Formula  Symmetry  Case  Method  Remark  Calculated E_gap [eV]  lab value
orthorhombic Zr2BN  Cmcm  (0 0 1) face, 8.0 Å slab  BEEF-vdW  -  0.00  -
orthorhombic Zr2Pd2Au intermetallic  Cmcm  (0 0 1) face, 7.3 Å slab  BEEF-vdW  -  0.00  -
monoclinic Ti6C5 (titanium carbide)  C2/m  (1 1 0) face, 4.4 Å slab  HSE06  -  0.00  -
hexagonal TaNiGa intermetallic  P-6m2  (11-20) face, 8.2 Å slab  optPBE-vdW  -  0.00  -
Y3Rh  Pnma  -  mTASK  -  0.00  band gap = 0 eV (a metal, no gap)
Sn2Ge3SeTe4  R3m  (11-20) surface, 6.5 Å film  SCAN+rVV10  doubtful: the cell's symmetry or starting geometry may have kept it from a lower structure  0.68  -
Y2AuSi2  -  (100) film, about 10 Å thick (on the ordered crystal's own axes), with La for the outermost Y  BLYP  -  0.00  -
CsH2N  P21/m  (110) surface, 9.6 Å film  HSE06  -  2.78  -
tetragonal Mg3CdTa2Pd18 intermetallic  I4mm  -  HSE06  -  0.00  -
orthorhombic Pt4Pd3 intermetallic  Immm  (0 1 0) face, 3.9 Å slab  HISS  -  0.00  -
CaZnSn intermetallic  -  (001)-oriented slab, approximately 8 Å thick, indexed in the unit cell of the ordered structure  HSE06  -  0.00  -
orthorhombic Sc2Pd2Ga intermetallic  Immm  -  HSE06  -  0.00  -
orthorhombic Be8S7O  Imm2  -  HSE06  -  3.78  -
Au4Ag5In intermetallic  -  (100)-oriented slab, approximately 7 Å thick, indexed in the unit cell of the ordered structure  HSE06  -  0.00  -
orthorhombic RbKPtTe2 (rubidium potassium platinum telluride)  Imm2  (1 0 0) face, 8.0 Å slab  sX-LDA  -  0.00  -
UAuSn  P63/mmc  (11-20) surface, 10.0 Å film  LDA  -  0.00  bulk UAuSn (CaIn2 type, P63/mmc): band gap = 0 eV (metallic, no gap)